Zr2RuPdSb2 [I-42d], at 600 K by r2SCAN -> frequency below which heat is carried (50%) 70 cm-1, frequency below which heat is carried (90%) 140 cm-1